| crystal | symmetry | theory | result |
|---|---|---|---|
| Y2PdGa2 | C2/m | r2SCAN | Drude plasma frequency 2.97 eV; Fermi-surface rms average of vF 3.78 ×10⁵ m/s; ρ0λ product 22.8 ×10⁻¹⁶ Ω m²; plasma frequency along the direction where it is lowest 1.70 eV; largest principal plasma frequency 4.01 eV; electrical resistivity times electron mean free path (ρ·λ) for transport along the best axis 13.1 ×10⁻¹⁶ Ω m² |
| Ir2NiZn | No. 12 | r2SCAN | Drude plasma frequency 5.50 eV; Fermi-surface rms average of vF 4.54 ×10⁵ m/s; ρ0λ product 8.66 ×10⁻¹⁶ Ω m²; plasma frequency along the direction where it is lowest 3.61 eV; largest principal plasma frequency 6.48 eV; electrical resistivity times electron mean free path (ρ·λ) for transport along the best axis 6.82 ×10⁻¹⁶ Ω m² |
| Ag4BiIn | No. 216 | r2SCAN | Drude plasma frequency 5.72 eV; Fermi-surface rms average of vF 9.19 ×10⁵ m/s; ρ0λ product 15.5 ×10⁻¹⁶ Ω m² |
| Sc4GaSiN2 | P-6m2 | r2SCAN | Drude plasma frequency 3.89 eV; Fermi-surface rms average of vF 4.60 ×10⁵ m/s; ρ0λ product 15.8 ×10⁻¹⁶ Ω m²; plasma frequency along the direction where it is lowest 1.29 eV; largest principal plasma frequency 4.68 eV; electrical resistivity times electron mean free path (ρ·λ) for transport along the best axis 11.1 ×10⁻¹⁶ Ω m² |
| Sc3FeAl3Ge2 | P-62m | r2SCAN | Drude plasma frequency 0.85 eV; Fermi-surface rms average of vF 1.69 ×10⁵ m/s; ρ0λ product 135 ×10⁻¹⁶ Ω m²; plasma frequency along the direction where it is lowest 0.74 eV; largest principal plasma frequency 1.04 eV; electrical resistivity times electron mean free path (ρ·λ) for transport along the best axis 84.6 ×10⁻¹⁶ Ω m² |
| GaIr2SiY | No. 129 | r2SCAN | Drude plasma frequency 4.42 eV; Fermi-surface rms average of vF 4.86 ×10⁵ m/s; ρ0λ product 13.3 ×10⁻¹⁶ Ω m²; plasma frequency along the direction where it is lowest 3.85 eV; largest principal plasma frequency 4.68 eV; electrical resistivity times electron mean free path (ρ·λ) for transport along the best axis 12.1 ×10⁻¹⁶ Ω m² |
| AgPd2Te4 | No. 227 | r2SCAN+rVV10 | Drude plasma frequency 2.82 eV; Fermi-surface rms average of vF 3.66 ×10⁵ m/s; ρ0λ product 24.6 ×10⁻¹⁶ Ω m² |
| CsMnNaS3 | No. 63 | r2SCAN+rVV10 | Drude plasma frequency 1.04 eV; Fermi-surface rms average of vF 2.16 ×10⁵ m/s; ρ0λ product 109 ×10⁻¹⁶ Ω m²; plasma frequency along the direction where it is lowest 0.26 eV; largest principal plasma frequency 1.73 eV; electrical resistivity times electron mean free path (ρ·λ) for transport along the best axis 42.1 ×10⁻¹⁶ Ω m² |
| Sc6Fe2Al | Immm | r2SCAN | Drude plasma frequency 1.56 eV; Fermi-surface rms average of vF 1.65 ×10⁵ m/s; ρ0λ product 36.5 ×10⁻¹⁶ Ω m²; plasma frequency along the direction where it is lowest 1.14 eV; largest principal plasma frequency 1.84 eV; electrical resistivity times electron mean free path (ρ·λ) for transport along the best axis 26.7 ×10⁻¹⁶ Ω m² |
| Ge2NiY | No. 71 | r2SCAN | Drude plasma frequency 3.95 eV; Fermi-surface rms average of vF 5.30 ×10⁵ m/s; ρ0λ product 17.9 ×10⁻¹⁶ Ω m²; plasma frequency along the direction where it is lowest 2.84 eV; largest principal plasma frequency 4.51 eV; electrical resistivity times electron mean free path (ρ·λ) for transport along the best axis 14.0 ×10⁻¹⁶ Ω m² |
| Al12CoCr | No. 38 | r2SCAN | Drude plasma frequency 2.71 eV; Fermi-surface rms average of vF 4.41 ×10⁵ m/s; ρ0λ product 32.1 ×10⁻¹⁶ Ω m²; plasma frequency along the direction where it is lowest 2.04 eV; largest principal plasma frequency 3.66 eV; electrical resistivity times electron mean free path (ρ·λ) for transport along the best axis 18.8 ×10⁻¹⁶ Ω m² |
| InSr2Zn2 | No. 15 | r2SCAN | Drude plasma frequency 2.69 eV; Fermi-surface rms average of vF 4.19 ×10⁵ m/s; ρ0λ product 30.7 ×10⁻¹⁶ Ω m²; plasma frequency along the direction where it is lowest 2.47 eV; largest principal plasma frequency 2.97 eV; electrical resistivity times electron mean free path (ρ·λ) for transport along the best axis 26.9 ×10⁻¹⁶ Ω m² |
| Cu4AuAl | C2/m | r2SCAN | Drude plasma frequency 7.95 eV; Fermi-surface rms average of vF 10.3 ×10⁵ m/s; ρ0λ product 8.33 ×10⁻¹⁶ Ω m²; plasma frequency along the direction where it is lowest 7.81 eV; largest principal plasma frequency 8.18 eV; electrical resistivity times electron mean free path (ρ·λ) for transport along the best axis 7.98 ×10⁻¹⁶ Ω m² |
| CoCuPd4 | No. 123 | r2SCAN | Drude plasma frequency 6.26 eV; Fermi-surface rms average of vF 5.21 ×10⁵ m/s; ρ0λ product 7.77 ×10⁻¹⁶ Ω m²; plasma frequency along the direction where it is lowest 5.14 eV; largest principal plasma frequency 6.74 eV; electrical resistivity times electron mean free path (ρ·λ) for transport along the best axis 6.18 ×10⁻¹⁶ Ω m² |
| Ga4LaPd2Rh | No. 166 | r2SCAN | Drude plasma frequency 4.37 eV; Fermi-surface rms average of vF 6.39 ×10⁵ m/s; ρ0λ product 16.9 ×10⁻¹⁶ Ω m²; plasma frequency along the direction where it is lowest 2.66 eV; largest principal plasma frequency 5.01 eV; electrical resistivity times electron mean free path (ρ·λ) for transport along the best axis 13.2 ×10⁻¹⁶ Ω m² |
| LaCoGa4 | Pmma | r2SCAN | Drude plasma frequency 2.22 eV; Fermi-surface rms average of vF 3.80 ×10⁵ m/s; ρ0λ product 41.8 ×10⁻¹⁶ Ω m²; plasma frequency along the direction where it is lowest 1.84 eV; largest principal plasma frequency 2.61 eV; electrical resistivity times electron mean free path (ρ·λ) for transport along the best axis 29.2 ×10⁻¹⁶ Ω m² |
| NiPd2Pt | P4/mmm | r2SCAN | Drude plasma frequency 6.40 eV; Fermi-surface rms average of vF 5.32 ×10⁵ m/s; ρ0λ product 7.70 ×10⁻¹⁶ Ω m²; plasma frequency along the direction where it is lowest 5.53 eV; largest principal plasma frequency 6.80 eV; electrical resistivity times electron mean free path (ρ·λ) for transport along the best axis 6.97 ×10⁻¹⁶ Ω m² |
| Ru3Ti4Zn | No. 47 | r2SCAN | Drude plasma frequency 3.39 eV; Fermi-surface rms average of vF 4.50 ×10⁵ m/s; ρ0λ product 20.3 ×10⁻¹⁶ Ω m²; plasma frequency along the direction where it is lowest 2.75 eV; largest principal plasma frequency 3.89 eV; electrical resistivity times electron mean free path (ρ·λ) for transport along the best axis 16.5 ×10⁻¹⁶ Ω m² |
| Al11Sc9Zr4 | No. 65 | r2SCAN | Drude plasma frequency 2.06 eV; Fermi-surface rms average of vF 2.40 ×10⁵ m/s; ρ0λ product 30.7 ×10⁻¹⁶ Ω m²; plasma frequency along the direction where it is lowest 1.59 eV; largest principal plasma frequency 2.49 eV; electrical resistivity times electron mean free path (ρ·λ) for transport along the best axis 23.1 ×10⁻¹⁶ Ω m² |
| In4Mg2Y3 | No. 12 | r2SCAN | Drude plasma frequency 3.51 eV; Fermi-surface rms average of vF 4.85 ×10⁵ m/s; ρ0λ product 20.5 ×10⁻¹⁶ Ω m²; plasma frequency along the direction where it is lowest 3.16 eV; largest principal plasma frequency 3.99 eV; electrical resistivity times electron mean free path (ρ·λ) for transport along the best axis 16.4 ×10⁻¹⁶ Ω m² |
| W3Ir5 | Cmmm | r2SCAN | Drude plasma frequency 4.91 eV; Fermi-surface rms average of vF 4.86 ×10⁵ m/s; ρ0λ product 10.7 ×10⁻¹⁶ Ω m²; plasma frequency along the direction where it is lowest 4.80 eV; largest principal plasma frequency 4.99 eV; electrical resistivity times electron mean free path (ρ·λ) for transport along the best axis 10.5 ×10⁻¹⁶ Ω m² |
| AlCInSc2 | No. 123 | r2SCAN | Drude plasma frequency 2.32 eV; Fermi-surface rms average of vF 5.40 ×10⁵ m/s; ρ0λ product 52.3 ×10⁻¹⁶ Ω m²; plasma frequency along the direction where it is lowest 2.31 eV; largest principal plasma frequency 2.32 eV; electrical resistivity times electron mean free path (ρ·λ) for transport along the best axis 49.4 ×10⁻¹⁶ Ω m² |
| Ba2Ca3Sr6 | No. 71 | r2SCAN | Drude plasma frequency 1.69 eV; Fermi-surface rms average of vF 2.68 ×10⁵ m/s; ρ0λ product 50.2 ×10⁻¹⁶ Ω m²; plasma frequency along the direction where it is lowest 1.33 eV; largest principal plasma frequency 1.94 eV; electrical resistivity times electron mean free path (ρ·λ) for transport along the best axis 37.2 ×10⁻¹⁶ Ω m² |
| GaMg2Zn | No. 123 | r2SCAN | Drude plasma frequency 9.42 eV; Fermi-surface rms average of vF 13.6 ×10⁵ m/s; ρ0λ product 8.03 ×10⁻¹⁶ Ω m²; plasma frequency along the direction where it is lowest 9.16 eV; largest principal plasma frequency 9.55 eV; electrical resistivity times electron mean free path (ρ·λ) for transport along the best axis 7.79 ×10⁻¹⁶ Ω m² |
| In5Y3 | No. 65 | r2SCAN | Drude plasma frequency 3.81 eV; Fermi-surface rms average of vF 5.70 ×10⁵ m/s; ρ0λ product 21.4 ×10⁻¹⁶ Ω m²; plasma frequency along the direction where it is lowest 3.72 eV; largest principal plasma frequency 3.94 eV; electrical resistivity times electron mean free path (ρ·λ) for transport along the best axis 18.7 ×10⁻¹⁶ Ω m² |
| Sr2Ir3Zn9 | C2/c | r2SCAN | Drude plasma frequency 2.72 eV; Fermi-surface rms average of vF 3.31 ×10⁵ m/s; ρ0λ product 24.4 ×10⁻¹⁶ Ω m²; plasma frequency along the direction where it is lowest 2.70 eV; largest principal plasma frequency 2.75 eV; electrical resistivity times electron mean free path (ρ·λ) for transport along the best axis 23.7 ×10⁻¹⁶ Ω m² |
| LaSnTi2 | No. 63 | r2SCAN | Drude plasma frequency 1.61 eV; Fermi-surface rms average of vF 2.20 ×10⁵ m/s; ρ0λ product 47.2 ×10⁻¹⁶ Ω m²; plasma frequency along the direction where it is lowest 1.49 eV; largest principal plasma frequency 1.72 eV; electrical resistivity times electron mean free path (ρ·λ) for transport along the best axis 40.0 ×10⁻¹⁶ Ω m² |
| FeHfZr | No. 12 | r2SCAN | Drude plasma frequency 2.41 eV; Fermi-surface rms average of vF 2.45 ×10⁵ m/s; ρ0λ product 22.4 ×10⁻¹⁶ Ω m²; plasma frequency along the direction where it is lowest 1.84 eV; largest principal plasma frequency 3.12 eV; electrical resistivity times electron mean free path (ρ·λ) for transport along the best axis 14.0 ×10⁻¹⁶ Ω m² |
| P7V12Zr2 | No. 174 | r2SCAN | Drude plasma frequency 1.51 eV; Fermi-surface rms average of vF 1.53 ×10⁵ m/s; ρ0λ product 35.9 ×10⁻¹⁶ Ω m²; plasma frequency along the direction where it is lowest 1.36 eV; largest principal plasma frequency 1.76 eV; electrical resistivity times electron mean free path (ρ·λ) for transport along the best axis 26.7 ×10⁻¹⁶ Ω m² |
| Ba3Au4Ge4 | Immm | r2SCAN | Drude plasma frequency 3.21 eV; Fermi-surface rms average of vF 4.48 ×10⁵ m/s; ρ0λ product 22.8 ×10⁻¹⁶ Ω m²; plasma frequency along the direction where it is lowest 2.69 eV; largest principal plasma frequency 3.71 eV; electrical resistivity times electron mean free path (ρ·λ) for transport along the best axis 17.9 ×10⁻¹⁶ Ω m² |
| AgMg2Zn | No. 123 | r2SCAN | Drude plasma frequency 8.01 eV; Fermi-surface rms average of vF 12.8 ×10⁵ m/s; ρ0λ product 10.1 ×10⁻¹⁶ Ω m²; plasma frequency along the direction where it is lowest 7.82 eV; largest principal plasma frequency 8.10 eV; electrical resistivity times electron mean free path (ρ·λ) for transport along the best axis 9.84 ×10⁻¹⁶ Ω m² |
| B6HfNb2 | No. 191 | r2SCAN | Drude plasma frequency 6.84 eV; Fermi-surface rms average of vF 8.12 ×10⁵ m/s; ρ0λ product 8.87 ×10⁻¹⁶ Ω m²; plasma frequency along the direction where it is lowest 6.82 eV; largest principal plasma frequency 6.88 eV; electrical resistivity times electron mean free path (ρ·λ) for transport along the best axis 8.75 ×10⁻¹⁶ Ω m² |